DFT results

## ZrPd9Cu2 (P4/mmm, tetragonal)
r²SCAN results
shortest Pd–Cu distance: 2.68 Å
dNN(Pd–Pd): 2.72 Å
shortest Zr–Pd distance: 2.78 Å

## C11H17FN8O3 (P-1)
r²SCAN + SOC results
spin splitting ΔEVB: 0.00 meV
valence-band spin-splitting coefficient α: 0.00 eV Å
spin-splitting energy ΔE (CB): 0.00 meV
spin-splitting coefficient αCB: 0.00 eV Å

## MnFe6Ge6 (P6/mmm, hexagonal)
r²SCAN results
plasma frequency: 4.47 eV
√⟨v_F²⟩: 5.13 ×10⁵ m/s
ρλ: 14.2 ×10⁻¹⁶ Ω m²
minimum plasma frequency: 3.47 eV
maximum plasma energy ħω_p: 6.00 eV
figure of merit ρλ along the optimal transport axis: 8.76 ×10⁻¹⁶ Ω m²

## KPbInCl6 (P-31c, trigonal)
r²SCAN+rVV10 results
principal component of the electric field gradient at the potassium site: 0.23 ×10²¹ V/m²
K quadrupolar asymmetry parameter ηQ: 0.00
absolute value of the nuclear quadrupole coupling constant of potassium: 0.338 MHz
highest zero-field quadrupole resonance frequency of the K nuclei: 0.169 MHz
principal component of the electric field gradient at the lead site: 8.00 ×10²¹ V/m²
Pb quadrupolar asymmetry parameter ηQ: 0.00

## TaNb12Pd3 (Pmmm, orthorhombic)
r²SCAN results
plasma frequency: 2.36 eV
√⟨v_F²⟩: 1.88 ×10⁵ m/s
ρλ: 18.9 ×10⁻¹⁶ Ω m²
minimum plasma frequency: 1.91 eV
maximum plasma energy ħω_p: 2.82 eV
figure of merit ρλ along the optimal transport axis: 13.7 ×10⁻¹⁶ Ω m²

## FeAl2 (Fddd)
r²SCAN results
net magnetic moment μ: 0.0 μB per atom

## V2W7 (P-3m1)
r²SCAN results
σ_abs/V for a small spherical nanoparticle in water at λ = 400–700 nm: 11 μm²/μm³
σ_abs/V for a small spherical nanoparticle in water at λ = 700–1350 nm: 4.2 μm²/μm³

## Ba2AlBi2 (Ibam, orthorhombic)
r²SCAN+rVV10 results
interband ε2 at 0.5 eV: 14
interband ε2 at 0.75 eV: 13
interband ε2 at 1 eV: 7.6
interband ε2 at 1.25 eV: 4.6
interband ε2 at 1.5 eV: 6.4
interband ε2 at 2 eV: 10

## AsSeI (P21/c, monoclinic)
r²SCAN+rVV10 results
electron effective mass: 0.62 mₑ

## Zr2FeNi (Amm2, orthorhombic)
r²SCAN results
net magnetic moment μ: 0.3 μB per atom

## Cs3PdO2 (Pnnm)
r²SCAN+rVV10 results
a-axis electron effective mass: 4.1 mₑ
electron effective mass along the c axis: 6.2 mₑ

## AgCrS2 (R-3m, rhombohedral)
r²SCAN results
single-crystal elastic constant C11: 111 GPa
single-crystal elastic constant C12: 34.5 GPa
single-crystal elastic constant C13: 51.4 GPa
single-crystal elastic constant C33: 258 GPa
single-crystal elastic constant C44: 5.0 GPa
single-crystal elastic constant C14: 1.8 GPa